Experimentally, Mg (P63/mmc) has a resistivity of 4.45 μΩ cm (99% purity).
Task: estimate the r²SCAN result for hcp Mg.
Answer: bulk resistivity at room temperature 4.1 μΩ-cm